Calculated properties

According to r2SCAN on r2SCAN+rVV10 geometries, a Cl atom (in Cl3Hf; bonded to Hf) of the adsorbed product of the step O-H* + HfCl4 → O-HfCl3* + HCl on hydroxyl-terminated alpha-Al₂O₃(11̄02) with 4.1 terminal and 4.1 bridging OH groups per square nanometer (coverage 0.82 per nm²) (remark: the product may have lower forms) has a Bader atomic charge q(Cl) in the electronic ground state of -0.64 e, a Bader charge on core-ionised Cl, counting the hole's positive charge of 0.09 e and a Bader electron gain ΔN of the adsorbate in response to core ionization (overestimates the transferred charge) of 0.23.

At the r2SCAN on r2SCAN+rVV10 geometries level, a Cl atom (in Cl3Si; bonded to Si, and to 2 Mo of the surface) of the adsorbed product of the step SiCl4 → SiCl3* + Cl* on clean Mo(110) surface (coverage 0.89 per nm²) (remark: the product may have lower forms) shows a Bader atomic charge q(Cl) in the electronic ground state of -0.69 e, a Bader charge on core-ionised Cl, counting the hole's positive charge of -0.12 e and a Bader electron gain ΔN of the adsorbate in response to core ionization (overestimates the transferred charge) of 0.63.

At the r2SCAN on r2SCAN+rVV10 geometries level, a Cl atom (bonded to Al; accepting 2 H bonds from O) of intact adsorbed AlMe2Cl on (101) surface of α-cristobalite SiO₂ with a single-silanol density of 4.9 nm⁻² (coverage 0.61 per nm²) shows a Bader atomic charge q(Cl) in the electronic ground state of -0.81 e, a Bader charge on core-ionised Cl, counting the hole's positive charge of 0.01 e and a Bader electron gain ΔN of the adsorbate in response to core ionization (overestimates the transferred charge) of 0.10.

According to r2SCAN on r2SCAN+rVV10 geometries, a Cl atom (bonded to Ir of the surface) of reacted TaCl5 (split into Cl4Ta (on Ir and O) and Cl (on Ir)) on Ir(111)-(2×2)-O (θ = 1/4, fcc sites) (coverage 0.98 per nm²) (remark: other products may be lower) has a Bader atomic charge q(Cl) in the electronic ground state of -0.37 e, a Bader charge on core-ionised Cl, counting the hole's positive charge of 0.07 e and a Bader electron gain ΔN of the adsorbate in response to core ionization (overestimates the transferred charge) of 0.64.

According to r2SCAN on r2SCAN+rVV10 geometries, a Cl atom (bonded to Si of the surface) of reacted GeCl4 (split into Cl3Ge (on Si) and Cl (on Si)) on H-covered Si(100)-p(2×1) with all dimers doubly occupied (one H per dimer Si) (coverage 0.85 per nm²) (remark: other products may be lower) has a Bader atomic charge q(Cl) in the electronic ground state of -0.76 e, a Bader charge on core-ionised Cl, counting the hole's positive charge of -0.04 e and a Bader electron gain ΔN of the adsorbate in response to core ionization (overestimates the transferred charge) of 0.21.

At the r2SCAN on r2SCAN+rVV10 geometries level, a Cl atom (in Cl3W; bonded to W, and to Ru of the surface; one of 2 alike) of reacted WCl5 (split into Cl3W (on Ru) and 2 × Cl (on Ru)) on clean Ru(0001) surface (coverage 0.99 per nm²) (remark: other products may be lower) shows a Bader atomic charge q(Cl) in the electronic ground state of -0.51 e, a Bader charge on core-ionised Cl, counting the hole's positive charge of -0.02 e, a Bader electron gain ΔN of the adsorbate in response to core ionization (overestimates the transferred charge) of 0.73 and a range (max − min) of Cl 2p3/2 shifts over like atoms in the initial-state approximation of 0.27 eV.

According to r2SCAN on r2SCAN+rVV10 geometries, a Cl atom (bonded to 4 Cu of the surface) of reacted MoO2Cl2 (split into ClMoO2 (on Cu) and Cl (on Cu)) on clean Cu(100) surface (coverage 0.99 per nm²) (remark: other products may be lower) has a Bader atomic charge q(Cl) in the electronic ground state of -0.55 e, a Bader charge on core-ionised Cl, counting the hole's positive charge of -0.04 e and a Bader electron gain ΔN of the adsorbate in response to core ionization (overestimates the transferred charge) of 0.57.

At the r2SCAN on r2SCAN+rVV10 geometries level, a Cl atom (in Cl3Zr; bonded to Zr, and to Hf of the surface; one of 2 alike) of reacted ZrCl4 (split into Cl3Zr (on Hf and O) and Cl (on Hf)) on (1̄11)-oriented monoclinic HfO₂ after surface hydroxylation (2.3 × 10¹⁴ terminal and 2.3 × 10¹⁴ bridging OH groups/cm²) (coverage 0.76 per nm²) (remark: other products may be lower) shows a Bader atomic charge q(Cl) in the electronic ground state of -0.67 e, a Bader charge on core-ionised Cl, counting the hole's positive charge of 0.04 e, a Bader electron gain ΔN of the adsorbate in response to core ionization (overestimates the transferred charge) of 0.23 and a range (max − min) of Cl 2p3/2 shifts over like atoms in the initial-state approximation of 0.19 eV.